Stillinger-Weber (force field) predicts that Cd2HgS2Te in Cm has a mean atomic volume of 27.6 Å3/atom.
DFT-PBEsol predicts that tetragonal Mn₅WSc₄ in P4/mmm has a mean atomic volume of 15.0 Å3/atom.